1. Ba$_2$Ge$_2$As$_3$P in C2, no. 5: r²SCAN formation enthalpy -0.72 eV/atom
2. Ti2Ag5 in I4/mmm: PBEsol incompressibility 122 GPa